formula	symmetry	system	functional	remark	result
GaAs (gallium(III) arsenide)	-	substitutional Cu on the Ga site next to substitutional Te on the As site (Cu_Ga–Te_As)	DFT-HSE06	-	μ_spin(q = 0) 1 μB; μ_spin(q = -1) 0 μB
baddeleyite-type hafnia	-	substitutional W on the Hf site next to a missing O atom (W_Hf–v_O)	DFT-HSE06	another spin is within 0.1 eV	μ_spin(q = +2) 2 μB; μ_spin(q = -2) 2 μB
wurtzite AlN	P63mc	Ga on Al's site next to a vacancy of Al	DFT-HSE06	Ga_Al–v_Al can rearrange into a lower defect; another spin is within 0.1 eV	μ_spin(q = +1) 0 μB
4H-silicon carbide	-	substitutional F on the C site next to substitutional P on the C site (F_C–P_C)	DFT-HSE06	-	μ_spin(q = +2) 0 μB; μ_spin(q = +1) 1 μB; μ_spin(q = 0) 0 μB